Calculated properties

Crystal & Symmetry & System & Functional & Result \\
\hline
tetragonal BiHf$_{3}$InOs$_{2}$ & I4/mmm, No. 139 & (001) surface plane, slab: large & r2SCAN & ΔE_H* (r2SCAN) -0.02 eV \\
rhombohedral In$_{2}$P$_{3}$S$_{6}$Zr$_{6}$ & R$\bar{3}$, No. 148 & (0001) surface plane, slab: large & r2SCAN & ΔE_H* (r2SCAN) 0.85 eV \\
monoclinic As$_{24}$Ga$_{16}$Sn$_{3}$Zn$_{5}$ & P2, No. 3 & (001) surface plane, slab: large & r2SCAN & ΔE_H* (r2SCAN) -0.74 eV; ΔE_O* (r2SCAN) 1.00 eV; r2SCAN adsorption energy of H relative to that of O -1.74 eV \\
tetragonal Hf$_{2}$PbRu & P4/nmm, No. 129 & (001) surface plane, slab: large & r2SCAN & ΔE_H* (r2SCAN) 0.54 eV \\
monoclinic C$_{6}$NTi$_{7}$ & C2/m, No. 12 & - & r2SCAN & ΔE_H* (r2SCAN) -0.37 eV \\
Ni6Zn5Sb2 & R-3m & (0001) surface, slab: large & r2SCAN & ΔE_H* (r2SCAN) 0.36 eV; r2SCAN E$_{ad}$(CO) -0.27 eV; E$_{ads}$(H) − E$_{ads}$(CO) (r²SCAN) 0.63 eV \\
orthorhombic B$_{3}$Fe$_{2}$Mn & Cmcm, No. 63 & (010) surface plane, slab: large & r2SCAN & ΔE_H* (r2SCAN) -0.11 eV \\
monoclinic Au$_{2}$MgMn$_{3}$Te$_{12}$ & P2$_{1}$, No. 4 & (010) surface plane, slab: large & r2SCAN & ΔE_H* (r2SCAN) 0.69 eV; r2SCAN E$_{ad}$(CO) -0.15 eV; E$_{ads}$(H) − E$_{ads}$(CO) (r²SCAN) 0.84 eV \\
cubic AsPPd & P2$_{1}$3, No. 198 & (100) surface plane & r2SCAN & ΔE_H* (r2SCAN) -0.49 eV; r2SCAN E$_{ad}$(SH) -0.62 eV; E$_{ads}$(H) − E$_{ads}$(SH) (r²SCAN) 0.13 eV \\
CrNb5AsTe7 & Pm & (10-1) surface, slab: large & r2SCAN & ΔE_H* (r2SCAN) -0.47 eV; ΔE_N* (r2SCAN) -0.24 eV; r2SCAN adsorption energy of H relative to that of N -0.23 eV \\
tetragonal As$_{6}$SSi$_{5}$Ta$_{7}$ & P$\bar{4}$m2, No. 115 & (001) surface plane, slab: large & r2SCAN & ΔE_H* (r2SCAN) 0.30 eV; r2SCAN E$_{ad}$(CO) -0.46 eV; E$_{ads}$(H) − E$_{ads}$(CO) (r²SCAN) 0.76 eV \\
triclinic Ga$_{3}$La$_{2}$Ru$_{2}$ & P$\bar{1}$, No. 2 & - & r2SCAN & ΔE_H* (r2SCAN) -0.50 eV \\